With DFT (PBEsol), we obtain for Ba$_{4}$BiTaO$_{8}$ in Cmmm (remark: without LO-TO splitting) a highest phonon wavenumber at q = 0 (without LO–TO splitting) of 786 cm⁻¹.
Calculations on Na$_{2}$PdF$_{6}$ in P$\bar{3}$m1 with DFT (r2SCAN) (remark: without LO-TO splitting) yield a highest phonon wavenumber at q = 0 (without LO–TO splitting) of 606 cm⁻¹.